With PBEsol, we obtain for monoclinic Bi2Ni2Pd2Sb2Zr3 (Pm, monoclinic) a volume of 20.3 Å³ per atom.
Calculations on monoclinic CaCr2O5 (P2_1/m, monoclinic) (on the lattice of SrCr2O5) with HSE06 yield a largest spin moment on one atom of 1.686 μB.
Calculations on rhombohedral AuSbSn (R-3m, rhombohedral) with PBEsol yield a density of 9.449 g/cm³, a mean distance to the nearest neighbour of 2.819 Å, a lattice constant a of 4.474 Å, a lattice constant c of 26.61 Å and a mean distance from the Au site to its 8 nearest neighbours of 2.941 Å.
With rVV10, we obtain for CTe2 (Pa-3) a volume of 34.8 Å³ per atom.